* CuGdOSe(100) [P4/nmm], film thickness 3.9 Å: HISS maximum local spin moment 6.896 μ_B
* CrSbS3 [Pnma], (001) surface, 6.3 Å film: r2SCAN maximum local spin moment 2.920 μ_B
* zinc blende InAs [F$\bar{4}$3m], Si-for-As substitution, substituted fraction x = 1/16: HSE06 maximum local spin moment 0.131 μ_B
* YTiSi2O7 [C2]: TASK maximum local spin moment 0.945 μ_B